| formula | space group | case | theory | result |
|---|---|---|---|---|
| BaCa | P4/nmm | - | LDA | near-Fermi-level density of states (DOS, window half-width ≈ 0.2 eV) 1.074 states/eV per atom; Fermi-surface average of v$_{F}$ 2.411 10⁵ m/s |
| YSc$_{2}$S$_{3}$ | P-3m1, #164 | - | SOGGA | near-Fermi-level density of states (DOS, window half-width ≈ 0.2 eV) 0.488 states/eV per atom |
| TaPd$_{2}$Cu | I4/mmm, #139 | - | r²SCAN-L | near-Fermi-level density of states (DOS, window half-width ≈ 0.2 eV) 0.526 states/eV per atom; Fermi-surface average of v$_{F}$ 2.661 10⁵ m/s |
| Mg$_{3}$Zr$_{4}$ (001) | I4/mmm, #139 | 16.9 Å film | LDA | near-Fermi-level density of states (DOS, window half-width ≈ 0.2 eV) 1.074 states/eV per atom |